Mg$_{3}$N$_{2}$O$_{8}$ (#14) (+1% uniaxial strain parallel to [001]) was studied in PET-OMAD-S (machine-learned potential), where its V/N equals 10.6 Å3/atom.